Calculated properties

formula	space group	case	method	remark	isotropic hyperfine coupling constant of ¹⁷⁷Hf [MHz]	¹⁷⁷Hf anisotropic hyperfine parameter b (A∥ = a + 2b) [MHz]
HfO2	Pca21	Ti on Hf's site, charge +1, spin 1/2, about C1 symmetry, nucleus: Hf with 7 O at 2.02 to 2.22 Å, 3.16 Å from the atom with the most spin	DD-PBE0 on HSE06 geometries	hardly checked against measurements for such a metal; a lower, rearranged state exists; the electron may be partly the host's own; the isotropic part lacks core polarization	-4.81	0.20
HZO (HfZrO4)	Pc	(Al_Zr + La_Hf) complex, polar orthorhombic phase, Hf and Zr in alternate (001) planes, charge -1, spin 1/2, about C1 symmetry, nucleus: Hf with 7 O at 2.05 to 2.20 Å, 3.27 Å from the atom with the most spin	r²SCAN on HSE06 geometries	this charge is never the stable one; the isotropic part lacks core polarization	-10.0	-0.35